Computed values

compound  symmetry  method  result
SmO2H  R3m, rhombohedral  DFT-r2SCAN  E_form -2.7 eV/atom
Tl3AsO4 (thallium(I) arsenate)  Imm2, orthorhombic  DFT-HSE06  magnetic moment 0.0 μ_B/atom